First-principles data

wurtzite AlN with Ca on 8.33% of the cation sites and V on 4.17% of the cation sites, stress-free, one quasi-random Al42Ca4V2N48 cell / DFT (LDA) / clamped static relative permittivity perpendicular to the c axis: 9.21 / ε_∥(0) for E ∥ c at fixed strain: 11.12
one Hf atom on suspended graphene with a tetravacancy of one C and its three nearest neighbours, mono-H-terminated at all 6 rim atoms / rev-vdW-DF2 on r²SCAN+rVV10 geometries (remark: not checked against measurements; assumes that the spin changes freely; leaving the opening costs more; a lower state that displaces an atom of the sheet isn't counted) / cross-layer diffusion barrier from the global-minimum site: 0.30 eV